Calculated properties

amorphous HfO<sub>2</sub> surface bearing 6.7 OH groups per nm², reaction [C4H9S]* + ZrCp(NMe2)3 → NMe2* + [C4H9S]Zr(C5H5)(NMe2)2 (ZrCp(NMe2)3 = (cyclopentadienyl)tris(dimethylamido)zirconium) at a full inhibitor layer of butanethiol (bound by BuSH + OH* → C4H9S* + H2O; 3.3 per nm²), 1.19 nm² cell
functional: ωB97M-V//r2SCAN+rVV10
remark: not checked against measurements; one patch of a glass that a learned potential made
reaction energy to the adsorbed products, relative to the separated reactants: -0.67 eV
net reaction energy with reactants and products at infinite separation: 0.25 eV

dried a-SiO<sub>2</sub> with strained, exposed Si sites and 1.4 free OH/nm², reaction [C2H6N]* + Ru(tmm)(CO)3 → [C2H6N]Ru(tmm)(CO)2* + CO (Ru(tmm)(CO)3 = tricarbonyl(trimethylenemethane)ruthenium) at a full inhibitor layer of (dimethylamino)trimethylsilane (bound by SiMe3(NMe2) → SiC3H9* + C2H6N*; 0.7 per nm²), 1.45 nm² cell
functional: HSE06-D3(BJ)//r2SCAN+rVV10
remark: not checked against measurements; one patch of a glass that a learned potential made; the slab has a lower form
reaction energy to the adsorbed products, relative to the separated reactants: 1.18 eV
net reaction energy with reactants and products at infinite separation: 1.37 eV

bare tungsten(110), reaction MoO2(acac)2 → MoO(acac)2* + O* (MoO2(acac)2 = bis(acetylacetonato)dioxomolybdenum) at a full inhibitor layer of aniline (bound by aniline → C6H6N* + ½ H2; 2.7 per nm²), 1.48 nm² cell
functional: rev-vdW-DF2//r2SCAN+rVV10
remark: not checked against measurements
reaction energy to the adsorbed products, relative to the separated reactants: -2.22 eV

bare copper(111), reaction CoCp(CO)2 → Co(CO)2* + C5H5* (CoCp(CO)2 = dicarbonyl(cyclopentadienyl)cobalt), 0.88 nm² cell
functional: r2SCAN+rVV10
remark: not checked against measurements; the path was followed in a higher electronic state
reaction energy to the adsorbed products, relative to the separated reactants: -1.17 eV